DFT results

Crystal	Symmetry	Method	Result
K₂MgSnTe₄	I-42m, no. 121	DFT-PBEsol	C13 9.06 GPa; C33 51.17 GPa; C44 10.06 GPa; polycrystalline Poisson's ratio ν (Hill average) 0.252; longitudinal sound velocity vl (polycrystalline) 2.740 km/s; S-wave velocity of the polycrystalline material 1.577 km/s
Ru₃IrCo₃	P3m1, no. 156	DFT-PBEsol	C13 164.6 GPa; C33 528.9 GPa; C44 129.4 GPa; maximum site-projected spin moment 1.729 μ_B; polycrystalline Poisson's ratio ν (Hill average) 0.273